Formula; Symmetry; Method; Calculated band-gap energy [eV]
K2AuBi; Cmcm; DD-r2SCANH with spin-orbit coupling; 1.57
Na2ZnGeS4; I-4; DD-r2SCANH with spin-orbit coupling; 4.52
Y2SbS; R-3m; r2SCAN; 0.00
Cs2NiO2; I4/mmm; HSE06; 4.19